First-principles data

Within Eliashberg theory (on r2SCAN's linear response, with PBEsol's spin-orbit correction), tetragonal intermetallic TaPt6Zn (P4/mmm) is found to have a Sommerfeld coefficient γ in r2SCAN, with any correction for spin-orbit coupling of 11.14 mJ/(mol K²), a superconducting temperature by anisotropic Eliashberg theory in r2SCAN, with any correction for spin-orbit coupling of 0.0 K, an electron-phonon coupling λ of 0.24, a superconducting temperature by isotropic Eliashberg theory of 0.0 K, a product of λ and the phonons' mean square energy in r2SCAN, with any correction for spin-orbit coupling of 44 meV² and a logarithmic mean energy of the phonons that couple in r2SCAN, with any correction for spin-orbit coupling of 11.9 meV.